With optB88-vdW//rev-vdW-DF2, we obtain for the reaction NH3* → NH2* + H* on Ru(0001) precovered with 1.3 (EtCp) per nm² (1.59 nm² cell) (remark: the same calculation in rev-vdW-DF2 missed its lab check on clean surfaces' barriers; the clean surface's cell may differ in width) an E_TS(covered) − E_TS(clean), both relative to the gas phase of 0.18 eV.
Calculations on the reaction Mo(C6H6)2* + O* → Mo(cyclo[CCHCHCHCHCH])(C6H6)* + OH* on Mo(110) precovered with 4.6 O per nm² (1.75 nm² cell) with r2SCAN+rVV10//rev-vdW-DF2 (remark: the same calculation in rev-vdW-DF2 missed its lab check on clean surfaces' barriers; the clean surface's cell may differ in width) yield an E_TS(covered) − E_TS(clean), both relative to the gas phase of 0.52 eV.